First-principles data

DFT-LDA run on GaInSSe2, 2D sheet, bilayer, parallel stacking, Se over In (remark: doubtful: the k-mesh, or the interpolation on it, may be too coarse) finished: work function φ = 4.5 eV